* MnCoSn4 (1 0 0) (space group I422), thickness t = 9.6 Å: hybrid DFT (HSE06) (remark: doubtful) work function 4.24 eV